DFT results

Crystal; Space group; Functional; Remark; net magnetization [Bohr magnetons per atom]
Ag2BiGeO5; P-1; r²SCAN+rVV10; -; 0.00
In3Ti2S8; Imm2; r²SCAN; -; 0.00
Na3FeSc2Ir2O9; P-6m2; r²SCAN; the magnetic order is undecided; 0.10
ZnAl2SnO6; Pna2_1; r²SCAN+rVV10; -; 0.00
SiP2N4S; Cc; r²SCAN+rVV10; -; 0.00
Ca2SnSiTe6; Pnma; r²SCAN; -; 0.00
BaCrNb4O8; P4/m; r²SCAN; -; 0.00
CuIrO2; P-1; r²SCAN; -; 0.00
Mn5Ni5Ga2; Amm2; r²SCAN; the magnetic order is undecided; 0.36
Ca2VO4F; C2/c; r²SCAN; -; 0.00
GeTeS4; Pbca; r²SCAN+rVV10; -; 0.00
Ti2AuGa; P4/mmm; r²SCAN; the magnetic order is undecided; 0.00
Ti8Si; C2/c; r²SCAN; -; 0.00
Os2HfSn; Fm-3m; r²SCAN+rVV10; -; 0.00
Ni2P; P-62m; r²SCAN; -; 0.00
Ni2Pd7Sb; C2/m; r²SCAN; the magnetic order is undecided; 0.29
TiTaO4; P-1; r²SCAN+U; -; 0.00
Zr2VSi; P-421m; r²SCAN; -; 0.00
Sr2Mg3S5; Pnnm; r²SCAN; -; 0.00
NiGe3; R-3m; r²SCAN; -; 0.00
Cu4Fe2O5; Pc; r²SCANh; -; 0.00
Mn2PdAu; I4/mmm; r²SCAN; -; 0.00
SrW5Ge3; P4/mmm; r²SCAN; -; 0.00
NbO(AsO4); P4/n; HSE06; -; 0.00
YMo2N3; C2/m; r²SCAN; -; 0.00
Cr3Ni3Pd; P4/mmm; r²SCAN; -; 0.14
IrO2; Pnma; r²SCAN; -; 0.00
Ni2SiO5; C2/m; r²SCAN+U; -; 0.06
Ti3NbAs2; Pmc21; r²SCAN; -; 0.00
AgTiVO5; Pna2_1; r²SCAN; -; 0.00
Cr5C2Se; P2_1; r²SCAN; the magnetic order is undecided; 0.01
BaSr2MoSe6; P-1; r²SCAN; -; 0.00